Calculated properties

Compound	Space group	Theory	Remark	ΔE_f [eV atom⁻¹]
Ag2CaSiTe4	#121	TM	doubtful: it includes the strain energy of another functional's geometry	-0.33
HfTiNbN3	I4mm	r2SCAN	-	-1.66